Simulation summary

cubic Y$_2$O$_3$ | DFT (r2SCAN) | net magnetic moment 0.00 μB/atom
CaTi$_2$O$_2$N$_2$ (R$\bar{3}$m) | rev-vdW-DF2 | net magnetic moment 0.00 μB/atom
FeNi$_2$BeB$_2$ (Fmm2) | DFT (r2SCAN) | net magnetic moment 0.00 μB/atom
In5As3P2 (Imm2) | r2SCAN+rVV10 | net magnetic moment 0.00 μB/atom